crystal	system	functional	remark	result
amorphous phase of InGaZnO4 (3 K/ps quench)	Zn atom (bonded to 4 O; 3.81 Å from the defect) at interstitial H (charge -1; as a hydroxyl; nearest metals Ga at 2.4 Å, Zn at 2.5 Å, Ga at 2.5 Å, Zn at 2.7 Å and Zn at 2.8 Å)	HSE06 on r2SCAN geometries	such values missed their lab check; a learned potential made the glass; it may ionize in a larger cell; metals trap two of the electrons, and in HSE06 such forms are almost never as stable as charge +1; includes a lasting rearrangement of the glass; the sign means little, as η is near 1	nuclear quadrupole coupling constant C_Q of ⁶⁷Zn 15.4 MHz
non-crystalline In–Ga–Zn oxide with [In]:[Ga]:[Zn] = 4:1:1	Zn atom (bonded to 4 O; 2.71 Å from the defect) at an O vacancy holding two H (charge +2; as one H on metal and a hydroxyl; the missing O was bonded to 3 In and 1 Ga; nearest metals In at 2.2 Å, In at 2.2 Å, In at 2.3 Å, Ga at 2.4 Å and In at 3.1 Å)	LAK on r2SCAN geometries	such values missed their lab check; a learned potential made the glass	nuclear quadrupole coupling constant C_Q of ⁶⁷Zn 15.8 MHz
a-GaZnO (Ga:Zn = 1:5)	Zn atom (bonded to 4 O at 1.93 to 2.06 Å) (the lower in coupling of 2 such), undefected host, quenched structure no. 1	LAK on r2SCAN geometries	such values missed their lab check; a learned potential made the glass	nuclear quadrupole coupling constant C_Q of ⁶⁷Zn -15.0 MHz
non-crystalline In–Ga–Zn oxide with [In]:[Ga]:[Zn] = 1:1:4	Zn atom (neighbours O at 2.02, 2.04, 2.08, 2.13, 2.35 and 2.36 Å; nearest metal Zn at 2.71 Å; 2.47 Å from the defect) at interstitial H (charge +1; as a hydroxyl; nearest metals Zn at 2.4 Å, Zn at 2.4 Å, Zn at 2.5 Å, Zn at 2.7 Å and Zn at 2.8 Å)	DFT (r2SCAN)	such values missed their lab check; a learned potential made the glass	nuclear quadrupole coupling constant C_Q of ⁶⁷Zn -16.7 MHz; EFG asymmetry parameter η 0.23
non-crystalline In–Ga–Zn oxide with [In]:[Ga]:[Zn] = 1:1:2	Zn atom (neighbours O at 2.01, 2.03 and 2.07 Å; H at 1.65 Å; nearest metal Zn at 2.63 Å; 1.65 Å from the defect) at an O vacancy holding one H (charge -1; as H on metal; the missing O was bonded to 1 In and 2 Zn; nearest metals Zn at 1.9 Å, Zn at 2.3 Å, Zn at 2.9 Å, In at 2.9 Å and Zn at 3.3 Å)	DFT (r2SCAN)	such values missed their lab check; a learned potential made the glass; it may ionize in a larger cell; metals trap two of the electrons, and in HSE06 such forms are almost never as stable as charge +1; includes a lasting rearrangement of the glass	nuclear quadrupole coupling constant C_Q of ⁶⁷Zn 37.3 MHz; EFG asymmetry parameter η 0.46
non-crystalline In–Ga–Zn oxide with [In]:[Ga]:[Zn] = 1:3:6	Zn atom (bonded to 4 O; to 5 O without the defect; 2.88 Å from the defect) at interstitial H (charge -1; as H on metal; nearest metals Zn at 1.6 Å, Zn at 1.7 Å, Ga at 2.3 Å, Zn at 2.9 Å and Zn at 3.0 Å)	HSE06 on r2SCAN geometries	such values missed their lab check; a learned potential made the glass; usually not the lowest form at this charge	nuclear quadrupole coupling constant C_Q of ⁶⁷Zn 13.5 MHz
amorphous Ga-Zn oxide (Ga:Zn = 1:2)	Zn atom (bonded to 4 O at 1.91 to 2.12 Å), defect-free, quenched sample 2	HSE06 on r2SCAN geometries	such values missed their lab check; a learned potential made the glass	nuclear quadrupole coupling constant C_Q of ⁶⁷Zn 30.0 MHz
non-crystalline In–Ga–Zn oxide with [In]:[Ga]:[Zn] = 3:1:2	Zn atom (bonded to 4 O; 3.54 Å from the defect) at an O vacancy holding one H (charge +1; as H on metal; the missing O was bonded to 2 In, 1 Ga and 1 Zn; nearest metals Zn at 2.0 Å, In at 2.1 Å, Ga at 2.3 Å, In at 2.5 Å and Zn at 3.2 Å)	LAK on r2SCAN geometries	such values missed their lab check; a learned potential made the glass	nuclear quadrupole coupling constant C_Q of ⁶⁷Zn 24.9 MHz
non-crystalline In–Ga–Zn oxide with [In]:[Ga]:[Zn] = 2:1:2	Zn atom (bonded to 4 O; 3.72 Å from the defect) at interstitial H (charge -1; as H on metal; nearest metals Zn at 1.6 Å, Ga at 1.8 Å, In at 3.0 Å, Zn at 3.5 Å and In at 3.5 Å)	LAK on r2SCAN geometries	such values missed their lab check; a learned potential made the glass; usually not the lowest form at this charge; includes a lasting rearrangement of the glass	nuclear quadrupole coupling constant C_Q of ⁶⁷Zn 13.4 MHz
a-InZnO (In:Zn = 1:5)	Zn atom (bonded to 5 O at 1.96 to 2.20 Å), undefected host, quenched structure no. 2	LAK on r2SCAN geometries	such values missed their lab check; a learned potential made the glass	nuclear quadrupole coupling constant C_Q of ⁶⁷Zn 18.1 MHz
non-crystalline In–Ga–Zn oxide with [In]:[Ga]:[Zn] = 2:1:1	Zn atom (bonded to 4 O; 3.34 Å from the defect) at an O vacancy (charge 0; the missing O was bonded to 1 Ga and 2 Zn; nearest metals Ga at 1.6 Å, Zn at 1.6 Å, Zn at 2.8 Å, Zn at 3.0 Å and Zn at 3.3 Å)	HSE06 on r2SCAN geometries	such values missed their lab check; a learned potential made the glass	nuclear quadrupole coupling constant C_Q of ⁶⁷Zn 9.7 MHz
non-crystalline In–Ga–Zn oxide with [In]:[Ga]:[Zn] = 1:3:2	Zn atom (bonded to 5 O; to 4 O without the defect; 2.46 Å from the defect) at interstitial H (charge +1; as a hydroxyl; nearest metals Zn at 2.4 Å, In at 2.4 Å, Zn at 2.5 Å, Zn at 2.7 Å and Zn at 2.7 Å)	DFT (r2SCAN)	such values missed their lab check; a learned potential made the glass	nuclear quadrupole coupling constant C_Q of ⁶⁷Zn 27.6 MHz; EFG asymmetry parameter η 0.46
non-crystalline In–Ga–Zn oxide with [In]:[Ga]:[Zn] = 4:2:3	Zn atom (neighbours O at 1.92, 1.98, 2.13 and 2.29 Å; H at 1.69 Å; nearest metal Ga at 2.99 Å; 1.69 Å from the defect) at interstitial H (charge -1; as H on metal; nearest metals Zn at 1.7 Å, In at 2.0 Å, Ga at 2.5 Å, Zn at 3.0 Å and In at 3.1 Å)	LAK on r2SCAN geometries	such values missed their lab check; a learned potential made the glass; usually not the lowest form at this charge; includes a lasting rearrangement of the glass	nuclear quadrupole coupling constant C_Q of ⁶⁷Zn 18.0 MHz; EFG asymmetry parameter η 0.48
a-InZnO (In:Zn = 1:3)	Zn atom (bonded to 4 O; 3.87 Å from the defect) at an O vacancy (charge +2; the missing O was bonded to 3 In and 1 Zn; nearest metals Zn at 1.7 Å, In at 2.6 Å, In at 2.7 Å, In at 2.8 Å and Zn at 3.2 Å)	LAK on r2SCAN geometries	such values missed their lab check; a learned potential made the glass; includes a lasting rearrangement of the glass	nuclear quadrupole coupling constant C_Q of ⁶⁷Zn 21.1 MHz
amorphous Ga-Zn oxide (Ga:Zn = 1:1)	Zn atom (bonded to 4 O at 1.90 to 2.06 Å), defect-free, quenched sample 2	r2SCAN with semicore states	such values missed their lab check; a learned potential made the glass	nuclear quadrupole coupling constant C_Q of ⁶⁷Zn 22.2 MHz
non-crystalline In–Ga–Zn oxide with [In]:[Ga]:[Zn] = 5:1:3	Zn atom (bonded to 6 O at 1.98 to 2.43 Å), undefected host, quenched structure no. 1	HSE06 on r2SCAN geometries	such values missed their lab check; a learned potential made the glass	nuclear quadrupole coupling constant C_Q of ⁶⁷Zn -7.1 MHz